Computed values

When tetragonal Ti3MoIr2 in P4/mmm is calculated with r²SCAN, the principal component of the electric field gradient at the molybdenum site is 10.1 ×10²¹ V/m², the EFG asymmetry (Mo) is 0.00, the modulus of the molybdenum nuclear quadrupole coupling e²Qq/h is 5.38 MHz and the highest pure quadrupole resonance frequency of molybdenum is 1.61 MHz.

When orthorhombic Sc4AuGaO in Cmcm is calculated with r²SCAN, the principal component of the electric field gradient at the gallium site is 0.44 ×10²¹ V/m², the EFG asymmetry (Ga) is 0.93, the modulus of the gallium nuclear quadrupole coupling e²Qq/h is 1.80 MHz, the highest pure quadrupole resonance frequency of gallium is 1.02 MHz, the principal component of the electric field gradient at the oxygen site is 2.80 ×10²¹ V/m² and the EFG asymmetry (O) is 0.02.

We ran r²SCAN on tetragonal MgHfNi2 in P4/mmm and found that its principal component of the electric field gradient at the magnesium site is -0.65 ×10²¹ V/m², its EFG asymmetry (Mg) is 0.00, its modulus of the magnesium nuclear quadrupole coupling e²Qq/h is 3.13 MHz, its highest pure quadrupole resonance frequency of magnesium is 0.939 MHz, its principal component of the electric field gradient at the hafnium site is 3.51 ×10²¹ V/m² and its EFG asymmetry (Hf) is 0.00.

We ran r²SCAN on monoclinic ZrTi2Mn9 in C2/m and found that its principal component of the electric field gradient at the zirconium site is -2.17 ×10²¹ V/m², its EFG asymmetry (Zr) is 0.20, its modulus of the zirconium nuclear quadrupole coupling e²Qq/h is 9.22 MHz, its highest pure quadrupole resonance frequency of zirconium is 2.74 MHz, its principal component of the electric field gradient at the titanium site is -1.23 ×10²¹ V/m² and its EFG asymmetry (Ti) is 0.31.

When rhombohedral CsLiPb2Br6 in R3 is calculated with r²SCAN+rVV10, the principal component of the electric field gradient at the cesium site is 6.24 ×10²¹ V/m², the EFG asymmetry (Cs) is 0.00, the modulus of the cesium nuclear quadrupole coupling e²Qq/h is 0.517 MHz, the highest pure quadrupole resonance frequency of cesium is 0.111 MHz and the principal component of the electric field gradient at the lithium site is 0.00 ×10²¹ V/m².

When rhombohedral KAg2RhF6 in R-3 is calculated with r²SCAN, the principal component of the electric field gradient at the potassium site is 1.64 ×10²¹ V/m², the EFG asymmetry (K) is 0.00, the modulus of the potassium nuclear quadrupole coupling e²Qq/h is 2.39 MHz, the highest pure quadrupole resonance frequency of potassium is 1.19 MHz, the principal component of the electric field gradient at the silver site is 6.48 ×10²¹ V/m² and the EFG asymmetry (Ag) is 0.00.

We ran r²SCAN on orthorhombic ScCuSi in Pnma and found that its principal component of the electric field gradient at the scandium site is -1.06 ×10²¹ V/m², its EFG asymmetry (Sc) is 0.65, its modulus of the scandium nuclear quadrupole coupling e²Qq/h is 5.66 MHz, its highest pure quadrupole resonance frequency of scandium is 1.16 MHz, its principal component of the electric field gradient at the copper site is -1.38 ×10²¹ V/m² and its EFG asymmetry (Cu) is 0.82.

We ran r²SCAN+rVV10 on monoclinic Ga6SnTe10 in C2 and found that its principal component of the electric field gradient at the tin site is 2.98 ×10²¹ V/m² and its EFG asymmetry (Sn) is 0.22.

When rhombohedral Li4Sn3S8 in R-3m is calculated with r²SCAN, the principal component of the electric field gradient at the tin site is 6.17 ×10²¹ V/m² and the EFG asymmetry (Sn) is 0.02.

When tetragonal Cs2KGdF6 in I4/m is calculated with r²SCAN, the principal component of the electric field gradient at the cesium site is -4.62 ×10²¹ V/m², the EFG asymmetry (Cs) is 0.00, the modulus of the cesium nuclear quadrupole coupling e²Qq/h is 0.383 MHz, the highest pure quadrupole resonance frequency of cesium is 0.082 MHz, the principal component of the electric field gradient at the potassium site is 0.146 ×10²¹ V/m² and the EFG asymmetry (K) is 0.00.

We ran r²SCAN on hexagonal Ti5CuSb3 in P63/mcm and found that its principal component of the electric field gradient at the copper site is -0.80 ×10²¹ V/m², its EFG asymmetry (Cu) is 0.00, its modulus of the copper nuclear quadrupole coupling e²Qq/h is 4.27 MHz, its highest pure quadrupole resonance frequency of copper is 2.13 MHz, its principal component of the electric field gradient at the antimony site is -6.17 ×10²¹ V/m² and its EFG asymmetry (Sb) is 0.87.

We ran r²SCAN+rVV10 on triclinic C21H14BrNO in P-1 and found that its principal component of the electric field gradient at the oxygen site is 16.0 ×10²¹ V/m², its EFG asymmetry (O) is 0.13, its modulus of the oxygen nuclear quadrupole coupling e²Qq/h is 9.88 MHz, its highest pure quadrupole resonance frequency of oxygen is 2.95 MHz, its principal component of the electric field gradient at the nitrogen site is -6.82 ×10²¹ V/m² and its EFG asymmetry (N) is 0.58.

When trigonal La3Ag2Ga in P-3m1 is calculated with r²SCAN, the principal component of the electric field gradient at the gallium site is -0.32 ×10²¹ V/m², the EFG asymmetry (Ga) is 0.00, the modulus of the gallium nuclear quadrupole coupling e²Qq/h is 1.32 MHz and the highest pure quadrupole resonance frequency of gallium is 0.660 MHz.

We ran r²SCAN on hexagonal U2ScB6C3 in P6/mmm and found that its principal component of the electric field gradient at the scandium site is 0.32 ×10²¹ V/m², its EFG asymmetry (Sc) is 0.80, its modulus of the scandium nuclear quadrupole coupling e²Qq/h is 1.70 MHz, its highest pure quadrupole resonance frequency of scandium is 0.339 MHz, its principal component of the electric field gradient at the boron site is 1.03 ×10²¹ V/m² and its EFG asymmetry (B) is 0.76.

When triclinic KLiSeO3·2H2O in P1 is calculated with r²SCAN, the principal component of the electric field gradient at the potassium site is 1.75 ×10²¹ V/m², the EFG asymmetry (K) is 0.70, the modulus of the potassium nuclear quadrupole coupling e²Qq/h is 2.55 MHz, the highest pure quadrupole resonance frequency of potassium is 1.37 MHz, the principal component of the electric field gradient at the lithium site is 0.082 ×10²¹ V/m² and the EFG asymmetry (Li) is 0.63.

We ran r²SCAN on tetragonal La2PdCu3As4 in P-4m2 and found that its principal component of the electric field gradient at the lanthanum site is -1.15 ×10²¹ V/m², its EFG asymmetry (La) is 0.42, its modulus of the lanthanum nuclear quadrupole coupling e²Qq/h is 5.70 MHz and its highest pure quadrupole resonance frequency of lanthanum is 1.20 MHz.

When orthorhombic Na3CoH6 in Pnma is calculated with r²SCAN, the principal component of the electric field gradient at the cobalt site is 1.18 ×10²¹ V/m², the EFG asymmetry (Co) is 0.40, the modulus of the cobalt nuclear quadrupole coupling e²Qq/h is 12.0 MHz and the highest pure quadrupole resonance frequency of cobalt is 2.52 MHz.

We ran r²SCAN+rVV10 on tetragonal Sr2MgZnBi4 in I-4m2 and found that its principal component of the electric field gradient at the strontium site is 0.82 ×10²¹ V/m², its EFG asymmetry (Sr) is 0.31, its modulus of the strontium nuclear quadrupole coupling e²Qq/h is 6.04 MHz, its highest pure quadrupole resonance frequency of strontium is 0.999 MHz, its principal component of the electric field gradient at the magnesium site is -0.36 ×10²¹ V/m² and its EFG asymmetry (Mg) is 0.00.

We ran r²SCAN on tetragonal Zr2CuZn in P4/mmm and found that its principal component of the electric field gradient at the zirconium site is -1.02 ×10²¹ V/m², its EFG asymmetry (Zr) is 0.00, its modulus of the zirconium nuclear quadrupole coupling e²Qq/h is 4.36 MHz, its highest pure quadrupole resonance frequency of zirconium is 1.31 MHz, its principal component of the electric field gradient at the copper site is -1.86 ×10²¹ V/m² and its EFG asymmetry (Cu) is 0.00.

When monoclinic VB2O4 in C2/c is calculated with r²SCAN+U, the principal component of the electric field gradient at the vanadium site is -0.89 ×10²¹ V/m², the EFG asymmetry (V) is 0.75, the modulus of the vanadium nuclear quadrupole coupling e²Qq/h is 1.12 MHz, the highest pure quadrupole resonance frequency of vanadium is 0.225 MHz, the principal component of the electric field gradient at the boron site is -0.61 ×10²¹ V/m² and the EFG asymmetry (B) is 0.70.

We ran r²SCAN on Eu2CmTaO6 in P21/c and found that its principal component of the electric field gradient at the europium site is -11.6 ×10²¹ V/m², its EFG asymmetry (Eu) is 0.46, its modulus of the europium nuclear quadrupole coupling e²Qq/h is 254 MHz, its highest pure quadrupole resonance frequency of europium is 73.3 MHz, its principal component of the electric field gradient at the tantalum site is -5.24 ×10²¹ V/m² and its EFG asymmetry (Ta) is 0.89.

When tetragonal ordered In0.5Al0.5P in P-4m2 is calculated with r²SCAN, the principal component of the electric field gradient at the indium site is -3.10 ×10²¹ V/m², the EFG asymmetry (In) is 0.00, the modulus of the indium nuclear quadrupole coupling e²Qq/h is 57.9 MHz, the highest pure quadrupole resonance frequency of indium is 9.65 MHz, the principal component of the electric field gradient at the aluminum site is 0.73 ×10²¹ V/m² and the EFG asymmetry (Al) is 0.00.

We ran r²SCAN+rVV10 on monoclinic In2Se2S in C2/m and found that its principal component of the electric field gradient at the sulfur site is 5.83 ×10²¹ V/m², its EFG asymmetry (S) is 0.61, its modulus of the sulfur nuclear quadrupole coupling e²Qq/h is 9.78 MHz and its highest pure quadrupole resonance frequency of sulfur is 5.18 MHz.

We ran r²SCAN on Gd(OH)S in P21/m and found that its principal component of the electric field gradient at the gadolinium site is 6.27 ×10²¹ V/m², its EFG asymmetry (Gd) is 0.62, its modulus of the gadolinium nuclear quadrupole coupling e²Qq/h is 193 MHz, its highest pure quadrupole resonance frequency of gadolinium is 102 MHz, its principal component of the electric field gradient at the oxygen site is 11.2 ×10²¹ V/m² and its EFG asymmetry (O) is 0.02.

When C12H12CdN12 in P-1 is calculated with r²SCAN+rVV10, the principal component of the electric field gradient at the cadmium site is -7.00 ×10²¹ V/m² and the EFG asymmetry (Cd) is 0.59.

We ran r²SCAN on monoclinic VNi2Ir8 in C2/m and found that its principal component of the electric field gradient at the vanadium site is -0.49 ×10²¹ V/m², its EFG asymmetry (V) is 0.20, its modulus of the vanadium nuclear quadrupole coupling e²Qq/h is 0.612 MHz, its highest pure quadrupole resonance frequency of vanadium is 0.131 MHz, its principal component of the electric field gradient at the nickel site is -1.44 ×10²¹ V/m² and its EFG asymmetry (Ni) is 0.86.

We ran r²SCAN on tetragonal hafnium monosulfide in I41md and found that its principal component of the electric field gradient at the hafnium site is 6.29 ×10²¹ V/m², its EFG asymmetry (Hf) is 0.47, its modulus of the hafnium nuclear quadrupole coupling e²Qq/h is 512 MHz, its highest pure quadrupole resonance frequency of hafnium is 107 MHz, its principal component of the electric field gradient at the sulfur site is 1.85 ×10²¹ V/m² and its EFG asymmetry (S) is 0.60.

When tetragonal YPd2O4 in I41/a is calculated with r²SCAN, the principal component of the electric field gradient at the yttrium site is 2.87 ×10²¹ V/m², the EFG asymmetry (Y) is 0.00, the principal component of the electric field gradient at the oxygen site is -9.99 ×10²¹ V/m², the EFG asymmetry (O) is 0.51, the modulus of the oxygen nuclear quadrupole coupling e²Qq/h is 6.19 MHz and the highest pure quadrupole resonance frequency of oxygen is 1.77 MHz.

When burnsite (KCu7CdO2(SeO3)2Cl9) is calculated with r²SCAN+U, the principal component of the electric field gradient at the potassium site is -1.34 ×10²¹ V/m², the EFG asymmetry (K) is 0.05, the modulus of the potassium nuclear quadrupole coupling e²Qq/h is 1.96 MHz, the highest pure quadrupole resonance frequency of potassium is 0.980 MHz, the principal component of the electric field gradient at the cadmium site is 1.60 ×10²¹ V/m² and the EFG asymmetry (Cd) is 0.03.

We ran r²SCAN+rVV10 on monoclinic KNa3Zr2Se6 in C2/m and found that its principal component of the electric field gradient at the potassium site is 0.97 ×10²¹ V/m², its EFG asymmetry (K) is 0.03, its modulus of the potassium nuclear quadrupole coupling e²Qq/h is 1.41 MHz, its highest pure quadrupole resonance frequency of potassium is 0.704 MHz, its principal component of the electric field gradient at the zirconium site is -1.26 ×10²¹ V/m² and its EFG asymmetry (Zr) is 0.13.

We ran r²SCAN on trigonal NaAcBe2H8 in P-3 and found that its principal component of the electric field gradient at the beryllium site is 0.45 ×10²¹ V/m², its EFG asymmetry (Be) is 0.00, its modulus of the beryllium nuclear quadrupole coupling e²Qq/h is 0.579 MHz and its highest pure quadrupole resonance frequency of beryllium is 0.290 MHz.

We ran r²SCAN+rVV10 on orthorhombic AsPO4 in Pnma and found that its principal component of the electric field gradient at the arsenic site is -24.4 ×10²¹ V/m², its EFG asymmetry (As) is 0.02, its modulus of the arsenic nuclear quadrupole coupling e²Qq/h is 183 MHz, its highest pure quadrupole resonance frequency of arsenic is 91.6 MHz, its principal component of the electric field gradient at the phosphorus site is -5.26 ×10²¹ V/m² and its EFG asymmetry (P) is 0.30.